## Ca2AgZn2P3 in P63/mmc, neutral P-on-Ag antisite, 48-atom cell, from the pure elements
PET-OMat-S (machine-learned potential) results
formation energy E_f: 1.0 eV

## Nb2S in P4/nmm, (100) surface, 5.0 Å film
r2SCAN results
γ_surf: 1.9 J m⁻²

## CaCu9Cd2, (100)-oriented film, ~8 Å thick
LDA results
work function φ: 4.5 eV

## orthorhombic Hf3Mo2Pd in Cmmm, no. 65, neutral Mo antisite on the Pd site (Mo_Pd), 24-atom supercell, elemental reference states
MACE-MPA-0 (machine-learned potential) results
formation energy E_f: 1.7 eV

## tetragonal TiTaCo2(110) in P4/mmm, no. 123, 4.0 Å slab
HSEsol results
work function φ: 4.3 eV

## Nb4CrSi3 in I4/mcm, (101) surface, 6.6 Å film
PBEsol results
remark: doubtful
magnetic moment: 0.1 μ_B/atom

## hexagonal Al3AsSb2 in P63mc, no. 186, neutral Sb self-interstitial (Sb_i), 48-atom supercell, elemental reference states
r2SCAN+D4 results
remark: doubtful: it includes the strain energy of another functional's geometry
formation energy E_f: 3.4 eV

## rhombohedral Sc4Pd2AgIn(10-10) in R-3m, no. 166, 6.8 Å slab
N12 results
density of electronic states g(E) within roughly 0.2 eV on either side of the Fermi level: 0.822 states/eV per atom

## cubic TiMoMn4 in F-43m, no. 216, substitutional Nb on the Ti site (Nb_Ti), 1 out of 4
HSE06 results
energy of substitution: 0.3 eV

## monoclinic SrSnS2(100) in P21/m, no. 11, 8.4 Å slab
vdW-DF2 results
E_vac − E_VBM: 4.8 eV

## monoclinic Hf2CoSi2(010) in C2/m, no. 12, 7.7 Å slab
r2SCAN results
γ_surf: 2.6 J m⁻²

## tetragonal SrMg6Al2 in P4/mmm, no. 123, neutral Sr antisite on the Mg site (Sr_Mg) (site 1 of 3), 72-atom supercell, elemental reference states
optB88-vdW results
remark: doubtful: it includes the strain energy of another functional's geometry
formation energy E_f: 0.7 eV

## rhombohedral perovskite LaAlO3, substitutional Nb on the La site (Nb_La), 1 out of 8
PBEsol results
total spin moment per cell: 2 μ_B
largest atomic spin magnetic moment: 1.156 μ_B

## monoclinic Ca2PbBr6 in C2/m, no. 12
LDA results
direction-averaged hole mass m_h (harmonic mean): 1.609 m_e

## tetragonal Mg4In4Sn in I4/mmm, no. 139
PBEsol results
lowest zone-centre optic mode frequency (negative when imaginary): 45.35 1/cm

## ZrPtSSe3, substitutional In on the Zr site (In_Zr) in a sheet, 1 out of 6
PBEsol results
calculated largest energy gap near the Fermi level: 0.620 eV
calculated energy gap between occupied and unoccupied states: 0.000 eV